Calculated properties

LiSc3 (space group Immm, #71); PBEsol; mean distance from Li to its 12 nearest neighbours 3.160 Å